HfO2(-111) (monoclinic, clean surface), Si atom (in Cl3Si; bonded to 3 Cl, and to O of the surface) of reacted SiCl4 (split into Cl3Si (on Hf and O) and Cl (on Hf)), surface concentration Γ = 0.76 nm⁻² by HSE06 ΔSCF on r2SCAN+rVV10 geometries (remark: not checked against measurements; other products may be lower) → Si 2p3/2 binding energy shift relative to Si bonded to 4 Cl in gas-phase SiCl4 -1.15 eV
Ru(0001) surface with a 1/4 ML p(2×2) oxygen adlayer in hcp hollow sites, Si atom (bonded to 3 H and N, and to Ru of the surface) of intact adsorbed SiH3(NiPr2), surface concentration Γ = 0.99 nm⁻² by PBEsol ΔSCF on r2SCAN+rVV10 geometries (remark: not checked against measurements; at best metastable, as a reacted form is lower) → shift in Si 2p3/2 binding energy from that of Si bonded to 3 H and N in SiH3(NiPr2) vapor, after adding the surface's pre-adsorption work function -0.61 eV
amorphous SiO2 with 4.1 OH per nm², Si atom (bonded to 2 H, and to O of the surface) of intact adsorbed SiH2, coverage 0.69 per nm² by PBEsol ΔSCF on r2SCAN+rVV10 geometries (remark: not checked against measurements; one small patch, and a learned potential made the glass; the surface is metastable, as it has a lower form; at best metastable, as a reacted form is lower) → Si 2p3/2 binding energy shift relative to Si bonded to 2 H in gas-phase SiH2 -2.23 eV
OH-terminated amorphous Al2O3 (7.2 OH nm⁻²), Si atom (in a molecule with no bond to the surface; bonded to 3 C and Cl) of intact adsorbed SiMe3Cl, surface concentration Γ = 0.90 nm⁻² by r2SCAN ΔSCF on r2SCAN+rVV10 geometries (remark: not checked against measurements; one small patch, and a learned potential made the glass; the surface is metastable, as it has a lower form; at best metastable, as a reacted form is lower) → shift of the silicon 2p3/2 binding energy from that of silicon bonded to 3 C and one Cl in trimethylsilyl chloride vapour -0.79 eV, initial-state part of the Si 2p3/2 shift (relative to Si bonded to 3 C and Cl in gaseous SiMe3Cl) 0.03 eV, final-state (screening) part of the Si 2p3/2 shift (relative to Si bonded to 3 C and Cl in gaseous SiMe3Cl) -0.82 eV
bare TiN (100) substrate, Si atom (bonded to C and 3 Cl, and to N of the surface) of intact adsorbed Si(nPr)Cl3, surface concentration Γ = 0.86 nm⁻² by r2SCAN ΔSCF on r2SCAN+rVV10 geometries (remark: not checked against measurements; at best metastable, as a reacted form is lower; a bond of the surface opens) → core-level Si 2p3/2 binding-energy shift (relative to Si bonded to C and 3 Cl in gaseous Si(nPr)Cl3, after adding the adsorbate-free surface's work function) -3.68 eV, initial-state part of the Si 2p3/2 shift (relative to Si bonded to C and 3 Cl in gaseous Si(nPr)Cl3, after adding the adsorbate-free surface's work function) -1.25 eV, final-state (screening) part of the Si 2p3/2 shift (relative to Si bonded to C and 3 Cl in gaseous Si(nPr)Cl3, after adding the adsorbate-free surface's work function) -2.43 eV
bare NiAl (110) substrate, Si atom (bonded to F and 3 C) of intact adsorbed SiMe3F, surface concentration Γ = 1.08 nm⁻² by r2SCAN ΔSCF on r2SCAN+rVV10 geometries (remark: not checked against measurements; the hole is probably overscreened in this small cell) → core-level Si 2p3/2 binding-energy shift (relative to Si bonded to F and 3 C in gaseous SiMe3F, after adding the adsorbate-free surface's work function) -0.01 eV, final-state (screening) part of the Si 2p3/2 shift (relative to Si bonded to F and 3 C in gaseous SiMe3F, after adding the adsorbate-free surface's work function) -1.59 eV
p(2×2)-O/Ir(111) (0.25 ML, fcc hollow), Si atom (in CH3Cl2Si; bonded to C and 2 Cl, and to O of the surface) of reacted SiMeCl3 (split into CH3Cl2Si (on Ir and O) and Cl (on Ir)), surface concentration Γ = 0.98 nm⁻² by PBEsol ΔSCF on r2SCAN+rVV10 geometries (remark: not checked against measurements; other products may be lower) → core-level Si 2p3/2 binding-energy shift (relative to Si bonded to C and 3 Cl in gaseous SiMeCl3, after adding the adsorbate-free surface's work function) -1.97 eV
bare (110)-oriented tungsten surface, Si atom (bonded to 2 N and 2 C) of intact adsorbed SiMe2(NMe2)2, surface concentration Γ = 0.88 nm⁻² by r2SCAN ΔSCF on r2SCAN+rVV10 geometries (remark: not checked against measurements; at best metastable, as a reacted form is lower; the hole is probably overscreened in this small cell) → core-level Si 2p3/2 binding-energy shift (relative to Si bonded to 2 N and 2 C in gaseous SiMe2(NMe2)2, after adding the adsorbate-free surface's work function) 1.03 eV, final-state (screening) part of the Si 2p3/2 shift (relative to Si bonded to 2 N and 2 C in gaseous SiMe2(NMe2)2, after adding the adsorbate-free surface's work function) -1.97 eV
β-Si3N4(0001) termination carrying 6.0 NH2 + 6.0 NH per nm², Si atom (bonded to 3 Cl and Si, and to N of the surface) of intact adsorbed Si2Cl6, surface concentration Γ = 0.67 nm⁻² by r2SCAN ΔSCF on r2SCAN+rVV10 geometries (remark: not checked against measurements) → Si 2p3/2 core-level shift with respect to Si bound to 3 Cl and another Si in gaseous Si2Cl6 -2.59 eV, Si 2p3/2 BE shift due to initial-state effects (ref. Si bound to 3 Cl and Si in Si2Cl6 vapour) -1.48 eV, ΔBE_final-state(Si 2p3/2) vs. Si bonded to 3 Cl and Si in Si2Cl6(g) -1.11 eV
pristine p(2×2)-reconstructed Si(100) with buckled dimers, Si atom (in C3H9Si; bonded to 3 C, and to Si of the surface) of reacted SiMe3(NHSiMe3) (split into C3H9Si (on Si) and C3H10NSi (on Si)), surface concentration Γ = 0.85 nm⁻² by r2SCAN ΔSCF on r2SCAN+rVV10 geometries (remark: not checked against measurements; other products may be lower) → core-level Si 2p3/2 binding-energy shift (relative to Si bonded to N and 3 C in gaseous SiMe3(NHSiMe3)) -1.03 eV, initial-state part of the Si 2p3/2 shift (relative to Si bonded to N and 3 C in gaseous SiMe3(NHSiMe3)) 0.97 eV, final-state (screening) part of the Si 2p3/2 shift (relative to Si bonded to N and 3 C in gaseous SiMe3(NHSiMe3)) -2.00 eV
bare (110)-oriented molybdenum surface, Si atom (bonded to C and 3 Cl) of intact adsorbed Si(nPr)Cl3, surface concentration Γ = 0.89 nm⁻² by PBEsol ΔSCF on r2SCAN+rVV10 geometries (remark: not checked against measurements; at best metastable, as a reacted form is lower) → core-level Si 2p3/2 binding-energy shift (relative to Si bonded to C and 3 Cl in gaseous Si(nPr)Cl3, after adding the adsorbate-free surface's work function) -1.37 eV
bare MgO (100) substrate, Si atom (bonded to 4 F, and to O of the surface) of intact adsorbed SiF4, surface concentration Γ = 0.71 nm⁻² by r2SCAN ΔSCF on r2SCAN+rVV10 geometries (remark: not checked against measurements) → Si 2p3/2 binding energy shift relative to Si bonded to 4 F in gas-phase SiF4 -3.00 eV, ΔBE_initial(Si 2p3/2) vs. Si bonded to 4 F in SiF4(g) -1.18 eV, electronic relaxation part of the silicon 2p3/2 XPS shift, referenced to Si attached to 4 F in SiF4 vapour -1.82 eV